Computed values

Q: What does r²SCAN+rVV10 give for CrK2S3 in #15?
A: The effective density of valence states at 300 K is 4.3e+20 per cm³, the distance to the next valence band of its spin is 0.10 eV and the distance to the valence top of the other spin is 0.32 eV.